Within PET-MAD, the (001) surface of Rh2In2Sn (P21/m) is found to have an adsorption energy of intact CH$_4$ from a machine-learned potential, with geometries optimized by the same potential of -0.11 eV. Within PET-MAD, the (010) facet of perovskite YTiO$_3$ (No. 62) is found to have an adsorption energy of intact CH$_4$ from a machine-learned potential, with geometries optimized by the same potential of -0.34 eV.